First-principles data

MoWGe2Si2(010) slab [No. 38], 9.3 Å thick film | PET-OMAD-S (machine-learned potential) | surface formation energy: 1.9 J m⁻²